DFT results

crystal & space group & case & method & remark & result \\
\hline
NbWSSe$_3$ & P3m1, No. 156 & - & r2SCAN+D3(BJ) & without LO-TO splitting & highest zone-center phonon frequency 404 cm-1 \\
AlBN$_2$ & Pmc2$_1$, No. 26 & -3.6% biaxial strain in the (100) plane & HSE06+BSE & - & refractive index at 589 nm with excitons 2.249 \\